{"formula": "bare Ru(0001) surface", "case": "methanethiol adsorbed, 1.01 nm² cell", "xc": "RPBE//r²SCAN+rVV10", "remark": "not checked against measurements", "ΔE_ads for the molecularly adsorbed state (negative = stable) [eV]": -0.71}